Calculated properties

We ran DFT-r2SCAN on the (001) surface of Mg3Nb2O8 in Cmce (ending in half a plane of Mg2O2 over O, Nb, MgO4, Nb, O and Mg2O2, from the bulk band edges) and found that its ionization potential (IP) is 6.76 eV.
We ran DFT-r2SCAN on monoclinic InAl3N4 (010) in Cm (terminated by InAl3N4 over InAl3N4, from the bulk band edges) and found that its ionization potential (IP) is 5.55 eV.
When hexagonal AgCuGa2O4 (10-10) in P-6m2 (terminated by AgO2 over 2 Ga, from the bulk band edges) is calculated with DFT-r2SCAN, the ionization potential (IP) is 4.97 eV.
We ran DFT-HSE06 on orthorhombic Cd(NH3)2B6O10N2H6 (110) in Fdd2 (terminated by H (out of NH4B2O2) over half a layer of O, B, NH3B2O2 (out of NH4B2O2) and H2O2, from the bulk band edges) and found that its ionization potential (IP) is 7.87 eV.
When rhombohedral Cs2KVF6 (11-20) in R-3m (terminated by 2 F over Cs2KVF2, from the bulk band edges) is calculated with DFT-HSE06, the ionization potential (IP) is 5.69 eV.
We ran DFT-HSE06 on a (100)-oriented surface of podlesnoite (BaCa2(CO3)2F2) (terminated by BaF2 over CaO, from the bulk band edges) and found that its ionization potential (IP) is 6.42 eV.
When cubic Y4C3 (110) in I-43d (terminated by half a layer of Y over Y, from the bulk band edges) is calculated with DFT-r2SCAN, the ionization potential (IP) is 3.20 eV.
We ran r2SCAN+rVV10 on orthorhombic Ag2SnTeSe2 (100) in Cmc21 (terminated by AgSe over SnTe, from the bulk band edges) and found that its ionization potential (IP) is 5.24 eV.